Within DFT-PBEsol, the (11-20) facet of Cd1 Mg2 S5 Zn2 (space group No. 160) (5.9 Å thick film) is found to have a calculated direct band gap of 2.574 eV.

Within DFT (LDA), the (100) surface of Hg4ZnTe5 (space group Imm2) (6.7 Å film) is found to have an ionization energy of 5.1 eV.

Within DFT (LDA), the (110) facet of Co1 Fe1 Ru1 Si1 (space group No. 216) (4.0 Å thick film) is found to have a net magnetization of 1.0 μ_B/atom.

Tl2BiAsCl8 (space group Immm) was studied in DFT-PBEsol, where its directionally averaged hole effective mass (harmonic mean) equals 0.492 m_e.

A neutral S-on-Sn antisite in SnMoS4 (space group P-6m2) (under +2.4% of biaxial strain in the (0001) plane, 24-atom cell, from the pure elements) was studied in PBE+D2 (remark: doubtful: it includes the strain energy of another functional's geometry), where its E_f equals 2.7 eV.

C2 V1 W1 (space group No. 25) was studied in DFT (r2SCAN), where its density of states N(E) averaged over approximately EF ± 0.4 eV equals 0.619 states/eV per atom.

Within HSE06@PBE, the (11-20) facet of C2 Hf1 Si1 (space group No. 160) (9.8 Å thick film) is found to have a CBM depth below vacuum of 2.6 eV.

Within DFT-PBE, C3 Nb4 Ta2 (space group No. 12) is found to have a density of states N(E) averaged over approximately EF ± 0.2 eV of 0.334 states/eV per atom.

The (101) facet of Au1 Na2 (space group No. 140) (10.9 Å thick film) was studied in DFT-PBEsol, where its density of states N(E) averaged over approximately EF ± 0.2 eV equals 0.315 states/eV per atom.

A neutral nitrogen antisite on the carbon site (NC) in C3 Hf4 N1 (space group No. 221) (32-atom host supercell, chemical potentials taken from the elemental phases) was studied in revTPSS (remark: doubtful: it includes the strain energy of another functional's geometry), where its E_f equals -1.7 eV.

The (11-20) surface of InGaNAs (space group P3m1) (3.7 Å film) was studied in revPBE (remark: doubtful: it includes the strain energy of another functional's geometry), where its surface energy γ equals 0.0 J/m².

C3 Ge3 Si4 Sn2 (space group No. 8) was studied in DFT-PBEsol, where its ΔHf equals 0.4 eV atom⁻¹.

Cd1 S1 Se2 Zn2 (space group No. 156) was studied in SevenNet-l3i5 (machine-learned potential), where its average volume per atom equals 24 Å³ per atom.

Within DFT-PBEsol, the (110) surface of B2 CoFe (space group Pm-3m) (9.9 Å film) is found to have a surface energy γ of 2.6 J/m².

Within DFT-PBEsol, the (001) facet of Ni3 Sn4 (space group No. 12) (10.0 Å thick film) is found to have an average nearest-neighbour interatomic distance of 2.537 Å, a film thickness (nucleus to nucleus) of 8.123 Å and a minimum distance between any two atoms of 2.465 Å.

Within DFT-PBEsol, ordered Si0.75Ge0.25O2 (space group No. 3) is found to have a me* of 0.41 m_e.

Sulfur at the oxygen position (SO) in O3-NaCrO2 (space group No. 166) (1 out of 14) was studied in hybrid DFT (HSE06) (remark: not the ground state), where its calculated widest DOS gap near the Fermi level EF equals 4.275 eV, its calculated energy gap between occupied and unoccupied states equals 4.275 eV, its total spin magnetic moment of the cell equals 21 Bohr magnetons and its maximum local spin moment equals 2.900 Bohr magnetons.

Vanadium at the chromium position in NaCl-type CrC (1 out of 16) was studied in DFT-PBE, where its density of states N(E) averaged over approximately EF ± 0.4 eV equals 0.828 states/eV per atom, its spin polarisation in the vicinity of the Fermi level equals 44.17 %, its total spin magnetic moment of the cell equals 20.41 Bohr magnetons and its maximum local spin moment equals 1.311 Bohr magnetons.

Within DFT-PBE, a neutral Ge interstitial in Ge3C (space group P3m1) (32-atom cell) is found to have a density of states N(E) averaged over approximately EF ± 0.4 eV of 0.204 states/eV per atom.

Within WC, a (111) film of SrH2 (about 10 Å thick) is found to have an ionization energy of 4.0 eV.

Within DFT (LDA), a 2D slab of graphite (C) (space group No. 194) (layer count 3) (remark: doubtful) is found to have an energy of cleavage of 0.2 J/m².

Within DFT (r2SCAN), vanadium at the hafnium position (site 1 of 6) in C1 Hf2 N1 (space group No. 6) (8.33% V doping) is found to have a lattice constant a of 5.573 Å, a length of lattice vector b of 3.225 Å, a unit-cell edge length c of 7.868 Å, an average of the 6 shortest interatomic distances from the doping site of 2.281 Å and a ΔV/V (per-atom volumes) of -1.653 %.

Within DFT (LDA), the (100) facet of Ta2 W1 (space group No. 69) (4.8 Å thick film) is found to have a density of states N(E) averaged over approximately EF ± 0.2 eV of 0.834 states/eV per atom.

Within DFT-PBEsol, nitrogen at the oxygen position (NO) (site 3 of 4) in K6 O7 Si2 (space group No. 14) (1 out of 14) is found to have a substitutional energy of 5.3 eV.

Within DFT (LDA), the (100) facet of Cu2 La1 Sn2 (space group No. 129) (6.8 Å thick film) (remark: doubtful) is found to have a density of states N(E) averaged over approximately EF ± 0.2 eV of 0.535 states/eV per atom.

Within PET-MAD-S 1.6 (machine-learned potential), Al1 As2 Ga2 Sb1 (space group No. 156) is found to have an average volume per atom of 25 Å³ per atom.

Within PET-OMat-S (machine-learned potential), a neutral indium antisite on the scandium site (InSc) (site 1 of 2) in Al2 In1 N6 Sc2 Y1 (space group No. 1) (36-atom host supercell, chemical potentials taken from the elemental phases) is found to have an E_f of 3.6 eV.

Boron at the silicon position (BSi) (site 1 of 2) in 4H-SiC (1 out of 16) was studied in GFN1-xTB (tight binding), where its calculated widest DOS gap near the Fermi level EF equals 2.343 eV and its calculated energy gap between occupied and unoccupied states equals 0.000 eV. In experiments on undoped SiC (4H, P63mc), the band gap is 3.2 eV (298 K).

A 2D slab of Al1 Cl3 (space group No. 12) (layer count 3) was studied in r2SCAN+D3(BJ), where its me* equals 1.11 m_e.

Within DFT-PBE, Pt1 Si4 Ti3 (space group No. 6) is found to have a ΔHf of -0.6 eV atom⁻¹.

Within DFT (r2SCAN), SrGa4 (space group I4/mmm) is found to have a density of states N(E) averaged over approximately EF ± 0.4 eV of 0.217 states/eV per atom.

Within DFT-PBEsol, the (100) facet of Hf1 N3 Zr2 (space group No. 12) (20.6 Å thick film) (remark: doubtful: it includes the strain energy of another functional's geometry) is found to have a surface energy γ of 1.7 J/m².